First-principles data

the In0.1875Al0.0625Ga0.75N/GaN interface, pseudomorphic on GaN(10−10) was studied in HSE06 + SOC, where its CBO (second layer relative to the first layer) equals 0.389 eV, its calculated band gap Eg of the first layer equals 2.707 eV and its calculated band gap Eg of the second layer equals 3.222 eV.
Within r²SCAN+rVV10 with HSE06 band edges, an AgAlTe2(110)/ZrSiO4(110) junction is found to have a VBO (film relative to the substrate) of 4.04 eV and a CBO (film relative to the substrate) of -0.48 eV.
a Pd(111)/corundum-type Ga2O3(11−20) stack was studied in r²SCAN+rVV10 (remark: this method failed a lab check: a work of adhesion's change between two substrates), where its interfacial work of separation equals 1.39 J m-2, its adhesion energy Wad (capped at twice the metal's surface energy) equals 1.39 J m-2 and its Young–Dupré contact angle equals 105 °.
a WS2(0001)/MgPSe3(0001) junction was studied in r²SCAN+rVV10 with HSE06 band edges, where its VBO (film relative to the substrate) equals 1.14 eV and its CBO (film relative to the substrate) equals -0.36 eV.
a Mn3Ta gate electrode on HfO2 was studied in r²SCAN with HSE06 band edges (remark: a learned potential made the glass; doubtful), where its φBp equals 4.045 eV.
Within r²SCAN+rVV10, the ScTaO4(010)/BaNiF6(10-10) interface is found to have an interfacial work of separation of 0.60 J m-2, a closest atomic contact across the interface of 2.23 Å and an interfacial dipole shift of 0.30 eV.
Within r²SCAN with HSE06 band edges, a Nb3Sb gate electrode on HfO2 (remark: a learned potential made the glass; doubtful) is found to have a φBp of 4.032 eV.
Within r²SCAN with HSE06 band edges, SrSi on Si(100), with Sn segregation (remark: this method failed its lab check) is found to have a φBn of 0.41 eV and a φBp of 0.71 eV.
the V3Si(111)/WSe2(0001) interface was studied in r²SCAN+rVV10, where its closest atomic contact across the interface equals 2.45 Å and its interfacial dipole shift equals -0.61 eV.
Within r²SCAN+rVV10, the TiO2(112) (I41/amd)/SrCaSn(001) interface is found to have an interfacial work of separation of 1.31 J m-2, a closest atomic contact across the interface of 2.23 Å and an interfacial dipole shift of 2.22 eV.
Within r2SCAN, C in place of Ge or Si at the interface of Ti5Si3(0001) on Si0.5Ge0.5(111) (0.63×10¹⁴ per cm²) (remark: another sort of site lies lower; the contact is strongly strained; an idealized interface; this method failed its lab check) is found to have an energy of segregation to the interface from within Si0.5Ge0.5 of -2.78 eV and an energy of segregation to the interface from within Ti5Si3 of -3.49 eV.
Within r²SCAN+rVV10, the NiB(010)/Ni3S2(10-11) interface is found to have an interfacial work of separation of 1.87 J m-2, a closest atomic contact across the interface of 2.07 Å and a junction contact potential of 0.50 eV.